First-principles data

Crystal, Space group, Method, Volume per atom [Å³ per atom]
AlZrIn6, P4/mmm, r2SCAN meta-GGA, 23